DFT results

Cd2Mg3Se2Te3 [Cm] by revPBE -> formation enthalpy -0.8 eV/atom